Formula	Space group	Theory	Result
LiCuCO3	Cmcm, #63	r2SCAN+rVV10	theoretical Kane parameter E_p for the transition across the lowest direct bandgap 0.00 eV
RbGeBr3	R3c	HSE06	theoretical direct band gap 1.67 eV